low-density amorphous InGaZnO4 (4.75 g/cm³), H atom (of a hydroxyl; nearest O at 0.966 and 3.04 Å; its O has Zn at 1.98 Å (which has 4 O), Zn at 2.10 Å (3 O), In at 2.54 Å (6 O)) at interstitial H (charge -1; as a hydroxyl; nearest metals Zn at 2.6 Å, Zn at 2.7 Å, In at 3.0 Å, Ga at 3.5 Å and In at 3.8 Å) / HSE06 on r2SCAN geometries (remark: such values missed their lab check, which had only other elements; a learned potential made the glass; the structure isn't a minimum in HSE06; metals trap two of the electrons, and in HSE06 such forms are almost never as stable as charge +1; includes a lasting rearrangement of the glass) / electric quadrupole coupling constant C_Q of the ²H nucleus: 0.306 MHz / EFG asymmetry parameter η: 0.02
amorphous In-Ga-Zn oxide (In:Ga:Zn = 1:3:6), H atom (neighbours In at 1.84 Å (which has 4 O), In at 2.10 Å (5 O); nearest O at 2.47 and 2.63 Å; H at 2.12 Å) at an O vacancy holding two H (charge 0; as two H on metals; the missing O was bonded to 3 In and 1 Zn; nearest metals Zn at 2.3 Å, In at 2.3 Å, In at 2.4 Å, In at 2.5 Å and In at 3.0 Å) / LAK on r2SCAN geometries (remark: such values missed their lab check, which had only other elements; a learned potential made the glass) / electric quadrupole coupling constant C_Q of the ²H nucleus: 0.042 MHz / EFG asymmetry parameter η: 0.63
amorphous In-Ga-O with In:Ga = 3:1, H atom (of a hydroxyl; nearest O at 0.982 and 1.82 Å; its O has In at 2.14 Å (which has 6 O), In at 2.24 Å (6 O)) at interstitial H (charge -1; as a hydroxyl; nearest metals In at 2.6 Å, In at 2.6 Å, In at 2.7 Å, In at 2.7 Å and In at 3.1 Å) / r2SCAN meta-GGA (remark: such values missed their lab check, which had only other elements; a learned potential made the glass; metals trap two of the electrons, and in HSE06 such forms are almost never as stable as charge +1; includes a lasting rearrangement of the glass) / electric quadrupole coupling constant C_Q of the ²H nucleus: 0.238 MHz / EFG asymmetry parameter η: 0.07
a-InGaZnO (In:Ga:Zn = 2:1:3), H atom (neighbours In at 1.90 Å (which has 5 O), In at 1.93 Å (5 O); nearest O at 2.66 and 2.70 Å) at an O vacancy holding two H (charge 0; as two H on metals; the missing O was bonded to 2 In and 2 Zn; nearest metals In at 2.2 Å, In at 2.2 Å, Zn at 2.4 Å, Zn at 3.1 Å and Zn at 3.1 Å) / LAK on r2SCAN geometries (remark: such values missed their lab check, which had only other elements; a learned potential made the glass) / electric quadrupole coupling constant C_Q of the ²H nucleus: 0.039 MHz / EFG asymmetry parameter η: 0.74
a-InGaZnO (In:Ga:Zn = 10:1:1), H atom (of a hydroxyl; nearest O at 0.996 and 1.77 Å; its O has Ga at 1.86 Å (which has 5 O), In at 2.24 Å (6 O)) at interstitial H (charge +1; as a hydroxyl; nearest metals Ga at 2.4 Å, In at 2.6 Å, In at 2.8 Å, In at 2.9 Å and Zn at 3.2 Å) / LAK on r2SCAN geometries (remark: such values missed their lab check, which had only other elements; a learned potential made the glass; includes a lasting rearrangement of the glass) / electric quadrupole coupling constant C_Q of the ²H nucleus: 0.200 MHz / EFG asymmetry parameter η: 0.07
amorphous Ga-Zn-O with Ga:Zn = 1:1, H atom (neighbours Zn at 1.57 Å (which has 3 O), Ga at 1.84 Å (4 O); nearest O at 2.32 and 2.50 Å) at an O vacancy holding one H (charge -1; as H on metal; the missing O was bonded to 1 Ga and 3 Zn; nearest metals Zn at 1.7 Å, Ga at 1.7 Å, Zn at 1.8 Å, Zn at 2.1 Å and Zn at 3.7 Å) / LAK on r2SCAN geometries (remark: such values missed their lab check, which had only other elements; a learned potential made the glass; it may ionize in a larger cell; metals trap two of the electrons) / electric quadrupole coupling constant C_Q of the ²H nucleus: 0.069 MHz / EFG asymmetry parameter η: 0.29
amorphous In-Zn oxide (In:Zn = 1:5), H atom (of a hydroxyl; nearest O at 0.997 and 1.73 Å; its O has Zn at 1.99 Å (which has 4 O), Zn at 2.15 Å (4 O), Zn at 2.18 Å (5 O)) at interstitial H (charge +1; as a hydroxyl; nearest metals Zn at 2.2 Å, Zn at 2.4 Å, Zn at 2.6 Å, Zn at 2.7 Å and In at 2.8 Å) / r2SCAN meta-GGA (remark: such values missed their lab check, which had only other elements; a learned potential made the glass) / electric quadrupole coupling constant C_Q of the ²H nucleus: 0.204 MHz / EFG asymmetry parameter η: 0.04
amorphous In-Zn-O with In:Zn = 1:2, H atom (neighbours Zn at 1.66 Å (which has 3 O), In at 2.37 Å (5 O); nearest O at 2.57 and 2.64 Å) at an O vacancy with one H 2.5 Å away (charge -1; as H on metal; the missing O was bonded to 1 In and 3 Zn; the metals nearest to the vacant site are In at 1.6 Å, Zn at 1.8 Å, Zn at 1.8 Å, Zn at 2.1 Å and In at 3.4 Å) / LAK on r2SCAN geometries (remark: such values missed their lab check, which had only other elements; a learned potential made the glass; it may ionize in a larger cell; metals trap two of the electrons, and in HSE06 such forms are almost never as stable as charge +1) / electric quadrupole coupling constant C_Q of the ²H nucleus: 0.050 MHz / EFG asymmetry parameter η: 0.14
amorphous In-Ga-O with In:Ga = 1:2, H atom (of a hydroxyl; nearest O at 0.991 and 1.56 Å; its O has Ga at 1.92 Å (which has 4 O), Ga at 2.13 Å (5 O), In at 2.42 Å (6 O)) at interstitial H (charge -1; as a hydroxyl; nearest metals Ga at 2.4 Å, Ga at 2.5 Å, Ga at 2.6 Å, Ga at 2.6 Å and In at 2.8 Å) / LAK on r2SCAN geometries (remark: such values missed their lab check, which had only other elements; a learned potential made the glass; metals trap two of the electrons, and in HSE06 such forms are almost never as stable as charge +1; includes a lasting rearrangement of the glass) / electric quadrupole coupling constant C_Q of the ²H nucleus: 0.200 MHz / EFG asymmetry parameter η: 0.09
amorphous In-Ga-Zn oxide (In:Ga:Zn = 3:2:1), H atom (of a hydroxyl; nearest O at 0.972 and 2.03 Å; its O has In at 2.23 Å (which has 6 O), In at 2.27 Å (6 O), In at 2.27 Å (6 O)) at interstitial H (charge -1; as a hydroxyl; nearest metals In at 2.6 Å, In at 2.6 Å, Ga at 2.7 Å, In at 2.7 Å and Ga at 3.0 Å) / LAK on r2SCAN geometries (remark: such values missed their lab check, which had only other elements; a learned potential made the glass; it may ionize in a larger cell; metals trap two of the electrons, and in HSE06 such forms are almost never as stable as charge +1) / electric quadrupole coupling constant C_Q of the ²H nucleus: 0.275 MHz / EFG asymmetry parameter η: 0.05
amorphous Ga-Zn-O with Ga:Zn = 1:5, H atom (neighbours Zn at 1.78 Å (which has 3 O), Zn at 1.78 Å (3 O), Zn at 1.85 Å (3 O); nearest O at 2.89 and 2.92 Å) at an O vacancy holding one H (charge +1; as H on metal; the missing O was bonded to 4 Zn; nearest metals Zn at 1.6 Å, Zn at 2.0 Å, Zn at 2.1 Å, Zn at 2.9 Å and Zn at 3.5 Å) / r2SCAN meta-GGA (remark: such values missed their lab check, which had only other elements; a learned potential made the glass) / electric quadrupole coupling constant C_Q of the ²H nucleus: -0.040 MHz / EFG asymmetry parameter η: 0.44
amorphous In-Zn oxide (In:Zn = 1:1), H atom (neighbours Zn at 1.65 Å (which has 3 O), In at 1.97 Å (5 O); nearest O at 2.69 and 2.82 Å) at an O vacancy holding one H (charge +1; as H on metal; the missing O was bonded to 3 In and 1 Zn; nearest metals Zn at 1.8 Å, In at 2.2 Å, In at 2.3 Å, In at 2.8 Å and In at 2.9 Å) / HSE06 on r2SCAN geometries (remark: such values missed their lab check, which had only other elements; a learned potential made the glass) / electric quadrupole coupling constant C_Q of the ²H nucleus: 0.045 MHz / EFG asymmetry parameter η: 0.85
a-InGaZnO (In:Ga:Zn = 1:1:2), H atom (of a hydroxyl; nearest O at 0.973 and 1.82 Å; its O has Zn at 2.04 Å (which has 5 O), Ga at 2.10 Å (5 O), Zn at 2.15 Å (5 O)) at interstitial H (charge -1; as a hydroxyl; nearest metals Zn at 2.5 Å, Ga at 2.5 Å, Zn at 2.6 Å, Ga at 2.7 Å and Zn at 2.8 Å) / LAK on r2SCAN geometries (remark: such values missed their lab check, which had only other elements; a learned potential made the glass; metals trap two of the electrons, and in HSE06 such forms are almost never as stable as charge +1; includes a lasting rearrangement of the glass) / electric quadrupole coupling constant C_Q of the ²H nucleus: 0.261 MHz / EFG asymmetry parameter η: 0.03
a-InGaZnO (In:Ga:Zn = 1:3:2), H atom (neighbours Zn at 1.64 Å (which has 3 O), Zn at 1.71 Å (2 O); nearest O at 2.62 and 2.63 Å) at an O vacancy with one H 2.1 Å away (charge -1; as H on metal; the missing O was bonded to 1 In, 1 Ga and 1 Zn; the metals nearest to the vacant site are Zn at 1.5 Å, Ga at 1.6 Å, In at 2.4 Å, Ga at 3.1 Å and Zn at 3.3 Å) / HSE06 on r2SCAN geometries (remark: such values missed their lab check, which had only other elements; a learned potential made the glass; the structure isn't a minimum in HSE06; metals trap two of the electrons, and in HSE06 such forms are almost never as stable as charge +1) / electric quadrupole coupling constant C_Q of the ²H nucleus: 0.091 MHz / EFG asymmetry parameter η: 0.07
a-InGaZnO (In:Ga:Zn = 2:1:1), H atom (of a hydroxyl; nearest O at 0.975 and 1.91 Å; its O has Ga at 2.12 Å (which has 5 O), In at 2.15 Å (5 O), In at 2.27 Å (6 O)) at interstitial H (charge -1; as a hydroxyl; nearest metals In at 2.4 Å, Ga at 2.5 Å, In at 2.8 Å, In at 2.8 Å and In at 3.2 Å) / LAK on r2SCAN geometries (remark: such values missed their lab check, which had only other elements; a learned potential made the glass; it may ionize in a larger cell; metals trap two of the electrons, and in HSE06 such forms are almost never as stable as charge +1; includes a lasting rearrangement of the glass) / electric quadrupole coupling constant C_Q of the ²H nucleus: 0.264 MHz / EFG asymmetry parameter η: 0.04
amorphous In-Ga-O with In:Ga = 1:5, H atom (neighbours Ga at 1.53 Å (which has 3 O); nearest O at 2.33 and 2.76 Å) at interstitial H (charge -1; as H on metal; nearest metals Ga at 1.5 Å, Ga at 2.7 Å, Ga at 2.9 Å, In at 3.2 Å and Ga at 3.3 Å) / LAK on r2SCAN geometries (remark: such values missed their lab check, which had only other elements; a learned potential made the glass; usually not the lowest form at this charge; includes a lasting rearrangement of the glass) / electric quadrupole coupling constant C_Q of the ²H nucleus: 0.082 MHz / EFG asymmetry parameter η: 0.06
amorphous In-Ga-O with In:Ga = 2:1, H atom (neighbours Ga at 1.53 Å (which has 3 O), In at 2.42 Å (5 O); nearest O at 2.45 and 2.56 Å; H at 2.17 Å) at an O vacancy holding two H (charge 0; as two H on metals; the missing O was bonded to 2 In and 2 Ga; nearest metals In at 1.9 Å, Ga at 2.1 Å, In at 2.1 Å, Ga at 2.9 Å and Ga at 3.4 Å) / LAK on r2SCAN geometries (remark: such values missed their lab check, which had only other elements; a learned potential made the glass; includes a lasting rearrangement of the glass) / electric quadrupole coupling constant C_Q of the ²H nucleus: 0.087 MHz / EFG asymmetry parameter η: 0.08
amorphous Ga-Zn-O with Ga:Zn = 1:2, H atom (of a hydroxyl; nearest O at 0.973 and 2.35 Å; its O has Ga at 1.94 Å (which has 5 O), Ga at 2.03 Å (6 O), Zn at 2.10 Å (4 O)) at interstitial H (charge +1; as a hydroxyl; nearest metals Ga at 2.5 Å, Zn at 2.6 Å, Zn at 2.7 Å, Ga at 2.8 Å and Zn at 3.0 Å) / r2SCAN meta-GGA (remark: such values missed their lab check, which had only other elements; a learned potential made the glass; includes a lasting rearrangement of the glass) / electric quadrupole coupling constant C_Q of the ²H nucleus: 0.274 MHz / EFG asymmetry parameter η: 0.05
a-InGaZnO (In:Ga:Zn = 2:3:1), H atom (neighbours Ga at 1.71 Å (which has 4 O), In at 2.01 Å (5 O); nearest O at 2.48 and 2.51 Å) at an O vacancy holding one H (charge -1; as H on metal; the missing O was bonded to 1 In and 2 Ga; nearest metals In at 1.8 Å, Ga at 1.8 Å, Ga at 2.4 Å, Zn at 2.8 Å and In at 2.9 Å) / LAK on r2SCAN geometries (remark: such values missed their lab check, which had only other elements; a learned potential made the glass; metals trap two of the electrons, and in HSE06 such forms are almost never as stable as charge +1) / electric quadrupole coupling constant C_Q of the ²H nucleus: 0.042 MHz / EFG asymmetry parameter η: 0.82
amorphous Ga-Zn oxide (Ga:Zn = 5:1), H atom (of a hydroxyl; nearest O at 1.008 and 1.67 Å; its O has Ga at 1.93 Å (which has 4 O), Zn at 2.18 Å (3 O), Ga at 2.23 Å (5 O)) at interstitial H (charge -1; as a hydroxyl; nearest metals Ga at 2.4 Å, Ga at 2.6 Å, Zn at 2.6 Å, Ga at 2.7 Å and Zn at 2.9 Å) / LAK on r2SCAN geometries (remark: such values missed their lab check, which had only other elements; a learned potential made the glass; metals trap two of the electrons; includes a lasting rearrangement of the glass) / electric quadrupole coupling constant C_Q of the ²H nucleus: 0.175 MHz / EFG asymmetry parameter η: 0.04
amorphous In-Zn oxide (In:Zn = 5:1), H atom (neighbours In at 1.79 Å (which has 4 O), In at 2.24 Å (4 O); nearest O at 2.54 and 2.77 Å) at an O vacancy holding one H (charge +1; as H on metal; the missing O was bonded to 4 In; nearest metals In at 2.0 Å, In at 2.4 Å, In at 2.4 Å, In at 2.9 Å and In at 3.4 Å) / LAK on r2SCAN geometries (remark: such values missed their lab check, which had only other elements; a learned potential made the glass) / electric quadrupole coupling constant C_Q of the ²H nucleus: 0.065 MHz / EFG asymmetry parameter η: 0.03
amorphous In-Ga-O with In:Ga = 1:1, H atom (neighbours Ga at 1.55 Å (which has 4 O), Ga at 1.73 Å (5 O); nearest O at 2.28 and 2.33 Å) at interstitial H (charge -1; as H on metal; nearest metals Ga at 1.5 Å, Ga at 1.7 Å, Ga at 2.9 Å, In at 3.0 Å and In at 3.3 Å) / HSE06 on r2SCAN geometries (remark: such values missed their lab check, which had only other elements; a learned potential made the glass; usually not the lowest form at this charge) / electric quadrupole coupling constant C_Q of the ²H nucleus: 0.108 MHz / EFG asymmetry parameter η: 0.18
amorphous Ga-Zn-O with Ga:Zn = 2:1, H atom (of a hydroxyl; nearest O at 0.994 and 1.66 Å; its O has Ga at 1.86 Å (which has 5 O), Ga at 1.93 Å (5 O)) at interstitial H (charge -1; as a hydroxyl; nearest metals Ga at 2.4 Å, Ga at 2.4 Å, Ga at 2.7 Å, Zn at 2.8 Å and Ga at 3.1 Å) / LAK on r2SCAN geometries (remark: such values missed their lab check, which had only other elements; a learned potential made the glass; metals trap two of the electrons; includes a lasting rearrangement of the glass) / electric quadrupole coupling constant C_Q of the ²H nucleus: 0.201 MHz / EFG asymmetry parameter η: 0.11
a-InGaZnO (In:Ga:Zn = 5:1:6), H atom (neighbours In at 1.77 Å (which has 4 O), In at 2.05 Å (5 O), Zn at 2.22 Å (4 O); nearest O at 2.45 and 2.79 Å) at an O vacancy holding one H (charge +1; as H on metal; the missing O was bonded to 2 In and 2 Zn; nearest metals In at 1.8 Å, In at 2.1 Å, Zn at 2.4 Å, Zn at 2.7 Å and Zn at 2.9 Å) / HSE06 on r2SCAN geometries (remark: such values missed their lab check, which had only other elements; a learned potential made the glass; includes a lasting rearrangement of the glass) / electric quadrupole coupling constant C_Q of the ²H nucleus: 0.058 MHz / EFG asymmetry parameter η: 0.43
amorphous In-Zn-O with In:Zn = 2:1, H atom (of a hydroxyl; nearest O at 0.979 and 1.90 Å; its O has Zn at 1.96 Å (which has 4 O), In at 2.18 Å (6 O)) at interstitial H (charge +1; as a hydroxyl; nearest metals Zn at 2.4 Å, Zn at 2.5 Å, In at 2.6 Å, Zn at 2.6 Å and Zn at 3.0 Å) / LAK on r2SCAN geometries (remark: such values missed their lab check, which had only other elements; a learned potential made the glass) / electric quadrupole coupling constant C_Q of the ²H nucleus: 0.251 MHz / EFG asymmetry parameter η: 0.04
amorphous Ga2O3, H atom (neighbours Ga at 1.54 Å (which has 3 O); nearest O at 2.46 and 2.55 Å) at an O vacancy holding one H (charge +1; as H on metal; the missing O was bonded to 3 Ga; nearest metals Ga at 1.8 Å, Ga at 2.1 Å, Ga at 2.4 Å, Ga at 3.2 Å and Ga at 3.5 Å) / HSE06 on r2SCAN geometries (remark: such values missed their lab check, which had only other elements; a learned potential made the glass) / electric quadrupole coupling constant C_Q of the ²H nucleus: 0.081 MHz / EFG asymmetry parameter η: 0.03
In2O3 (amorphous), H atom (of a hydroxyl; nearest O at 0.992 and 1.74 Å; its O has In at 2.15 Å (which has 6 O), In at 2.25 Å (6 O), In at 2.27 Å (6 O)) at interstitial H (charge +1; as a hydroxyl; nearest metals In at 2.6 Å, In at 2.6 Å, In at 2.6 Å, In at 2.7 Å and In at 2.8 Å) / HSE06 on r2SCAN geometries (remark: such values missed their lab check, which had only other elements; a learned potential made the glass) / electric quadrupole coupling constant C_Q of the ²H nucleus: 0.212 MHz / EFG asymmetry parameter η: 0.04
a-InGaZnO (In:Ga:Zn = 4:1:1), H atom (neighbours Ga at 1.65 Å (which has 3 O), In at 2.09 Å (5 O); nearest O at 2.64 and 2.67 Å) at an O vacancy holding one H (charge +1; as H on metal; the missing O was bonded to 2 In, 1 Ga and 1 Zn; nearest metals Ga at 1.9 Å, In at 2.3 Å, Zn at 2.5 Å, In at 2.7 Å and In at 3.9 Å) / HSE06 on r2SCAN geometries (remark: such values missed their lab check, which had only other elements; a learned potential made the glass) / electric quadrupole coupling constant C_Q of the ²H nucleus: 0.070 MHz / EFG asymmetry parameter η: 0.17
a-InGaZnO (In:Ga:Zn = 2:1:2), H atom (neighbours Ga at 1.58 Å (which has 3 O), Zn at 1.89 Å (4 O); nearest O at 2.71 and 2.74 Å) at an O vacancy holding one H (charge -1; as H on metal; the missing O was bonded to 1 Ga and 3 Zn; nearest metals Zn at 1.7 Å, Ga at 2.1 Å, Zn at 2.5 Å, Zn at 2.8 Å and In at 2.8 Å) / LAK on r2SCAN geometries (remark: such values missed their lab check, which had only other elements; a learned potential made the glass; it may ionize in a larger cell; metals trap two of the electrons, and in HSE06 such forms are almost never as stable as charge +1) / electric quadrupole coupling constant C_Q of the ²H nucleus: 0.085 MHz / EFG asymmetry parameter η: 0.18
a-InGaZnO (In:Ga:Zn = 1:1:4), H atom (neighbours Zn at 1.57 Å (which has 3 O), In at 2.02 Å (4 O); nearest O at 2.36 and 2.54 Å) at an O vacancy with one H 3.6 Å away (charge -1; as H on metal; the missing O was bonded to 2 In and 2 Zn; the metals nearest to the vacant site are In at 1.8 Å, In at 2.1 Å, Zn at 2.3 Å, Zn at 2.4 Å and In at 3.5 Å) / HSE06 on r2SCAN geometries (remark: such values missed their lab check, which had only other elements; a learned potential made the glass; it may ionize in a larger cell; metals trap two of the electrons, and in HSE06 such forms are almost never as stable as charge +1) / electric quadrupole coupling constant C_Q of the ²H nucleus: 0.080 MHz / EFG asymmetry parameter η: 0.24
a-InGaZnO (In:Ga:Zn = 1:2:1), H atom (of a hydroxyl; nearest O at 0.976 and 2.12 Å; its O has Ga at 1.89 Å (which has 5 O), Zn at 2.00 Å (4 O)) at interstitial H (charge +1; as a hydroxyl; nearest metals Ga at 2.4 Å, Zn at 2.6 Å, Ga at 2.7 Å, Ga at 3.3 Å and In at 3.4 Å) / LAK on r2SCAN geometries (remark: such values missed their lab check, which had only other elements; a learned potential made the glass) / electric quadrupole coupling constant C_Q of the ²H nucleus: 0.263 MHz / EFG asymmetry parameter η: 0.04